According to HSE06 at r2SCAN's lattice, the N<sub>O</sub>-S<sub>O</sub> complex in zinc(II) oxide (charge state +2, C1 symmetry) has a bond length S-N (at the defect) of 1.665 Å.